Computed values

crystal  symmetry  method  result
FePt2Cd  P4/mmm  r2SCAN meta-GGA  formation energy from the elements -0.4 eV per atom
PdCuSn2  P-3m1  r2SCAN meta-GGA  width of the hyperbolic region 0.00 eV; average interband ε₂ between 800 and 2500 nm 34
BaCoO2Cl  Cmcm  r²SCAN+U  magnitude of e²qQ/h at the Co site 152 MHz; highest Co NQR frequency 32.4 MHz; main component Vzz of the EFG tensor at O -2.61 ×10²¹ V/m²; O-site field-gradient asymmetry parameter 0.91; magnitude of e²qQ/h at the O site 1.62 MHz; highest O NQR frequency 0.433 MHz
SmRuGe  Pnma  r2SCAN meta-GGA  unscreened plasma energy of the conduction electrons 2.77 eV; lowest bare plasma energy over all polarisations 1.90 eV; lowest plasmon excitation energy 16.41 eV; solar absorptance at zero transmittance 49 %; daylight transmittance of a 10 nm film 29 %; width of the hyperbolic region 0.00 eV
CuP2Se  Pbca  r²SCAN+rVV10 shifted to the HSE06 gap  static refractive index n(0) 3.36; high-frequency dielectric constant ε∞ 11.3; 589 nm refractive index 4.28; static electronic birefringence 0.295; birefringence at 589 nm 1.017; direct absorption onset at α = 1 μm⁻¹ 1.68 eV
V2P2O7  C2/m  r²SCAN+U  calculated bandgap 3.3 eV
CeZr2F11  Ibam  HSE06 hybrid DFT  maximum absolute site-projected moment within Ce spheres 0.95 Bohr magnetons
MgSO4  Cmcm  HSE06 hybrid DFT  calculated bandgap 7.8 eV